Simulation summary

DFT (PBEsol) predicts that a (11-20) slab of ordered In<sub>0.4</sub>Ga<sub>0.4</sub>Al<sub>0.2</sub>As in R3m (6.2 Å film) has an ionization energy of 5.07 eV.
DFT (r2SCAN) predicts that a (110) slab of AlN in F-43m (7.7 Å film) has an ionization energy of 5.71 eV. As measured, AlN (P63mc) has an ionisation energy of 9.5 eV (air-exposed epitaxial film, unchanged after sputter and anneal, synchrotron ARUPS).